When Cr substituting for Mn in Hf2MnRh (P4/mmm) (1 in 8) is calculated with r2SCAN+rVV10, the DOS near EF (about ±0.4 eV) is 0.401 states/eV per atom, the spin polarisation of the electronic states near the Fermi level is -24.05 %, the net magnetic moment of the simulation cell (spin only) is 1.402 Bohr magnetons and the maximum local spin moment is 1.795 Bohr magnetons.
When a (110) film of InSb (about 8 Å thick, with N for the outermost Sb) is calculated with DFT-r2SCAN, the calculated band-gap energy is 0.00 eV.
We ran HSE06+D3 on a free-standing 2D crystal of Hf3S4SeTe (Cm) (1 layer) and found that its calculated Eg (direct) is 0.969 eV.
When the (110) surface of YPtGa4 (Cmcm) (4.1 Å film) is calculated with DFT-PBEsol, the vacuum work function is 4.01 eV.
We ran DFT-HSE06 on intermetallic HfAuAl (P-6m2) (remark: doubtful) and found that its DOS near EF (about ±0.4 eV) is 0.389 states/eV per atom.
When the (100) surface of Ti2Cu3Al (Cmmm) (8.3 Å film) is calculated with DFT-PBEsol, the surface formation energy is 1.83 J m-2.
When a (100)-oriented surface of YRhPO (P4/nmm) (3.9 Å film) is calculated with PBEsol+DMFT, the maximum dynamically screened moment of a d shell in the paramagnetic state is 0.116 Bohr magnetons, the maximum instantaneous local moment of a d shell is 1.190 Bohr magnetons and the mass enhancement m*/m is 1.073.
When a chromium dopant on a vanadium site (Cr_V) in Rb2VCl5Br (I4mm) (1 in 4) is calculated with DFT-HSE06, the DOS near EF (about ±0.4 eV) is 0.039 states/eV per atom, the spin polarisation of the electronic states near the Fermi level is 3.39 %, the net magnetic moment of the simulation cell (spin only) is 5 Bohr magnetons and the maximum local spin moment is 2.897 Bohr magnetons.
We ran HISS on a (110)-oriented surface of intermetallic Mo3Cr4 (I4/mmm) (4.2 Å film) and found that its vacuum work function is 4.69 eV.
We ran PET-MAD-S 1.6 (machine-learned potential) on a (110)-oriented surface of intermetallic NbW2Mo4 (Fmmm) (6.4 Å film) and found that its surface formation energy is 3.29 J m-2.
When a sulfur dopant on a chlorine site (SCl) (12-fold site) in Ba2SrCl6 (barium strontium chloride) (P-62m) (1 in 36) is calculated with r2SCAN+D3(BJ)-ATM, the net magnetic moment of the simulation cell (spin only) is 1 Bohr magnetons and the maximum local spin moment is 0.774 Bohr magnetons.
When a neutral interstitial nitrogen atom (N_i) in intermetallic TiTaAl4 (I-4m2) (24-atom cell, from the pure elements) is calculated with DFT-PBEsol, the formation energy E_f is -0.97 eV.
We ran DFT-r2SCAN on C40 CrSi2 (P6222) and found that its unit-cell parameter a is 4.366 Å, its lattice parameter c is 6.316 Å, its theoretical density is 5.167 g/cm3, its ⟨dNN⟩ is 2.453 Å and its shortest interatomic distance is 2.452 Å. Measurements on it find a = 4.42, c = 6.35 Å (C40) and a density of 4910 kg/m³ (C40).
When a neutral calcium-on-tungsten antisite defect (CaW) in CaW2B6 (calcium tungsten boride) (Immm) (27-atom cell) is calculated with DFT-PBEsol, the DOS near EF (about ±0.4 eV) is 0.227 states/eV per atom.
When intermetallic Sr2PdIn2Sn4 (I4/mmm) is calculated with r2SCAN+rVV10, the DOS near EF (about ±0.4 eV) is 0.460 states/eV per atom.
When Pd (Fm-3m) is calculated with r2SCAN+D3(BJ)-ATM, the DOS near EF (about ±0.4 eV) is 1.736 states/eV per atom.